compound & symmetry & method & average Bader volume per Nb atom [Å³] & average Bader volume per Mo atom [Å³] & average Bader volume per Sn atom [Å³] \\
\hline
Nb6MoSn & Pm-3 & DFT-r2SCAN & 17.0 & 20.4 & 22.6 \\